Simulation summary

According to DFT (r2SCAN), a free-standing 2.95 nm thick (001) film of NbAs in I4$_1$md (asymmetric slab of 20 atomic layers, ordered O adlayer (8.3 atoms/nm²) on the Nb-terminated top surface) has a relaxed interlayer spacing (layers 1 and 2 from the top) of 1.201 Å, a relaxed interlayer spacing (layers 2 and 3 from the top) of 1.913 Å and a relaxed interlayer spacing (layers 3 and 4 from the top) of 0.994 Å.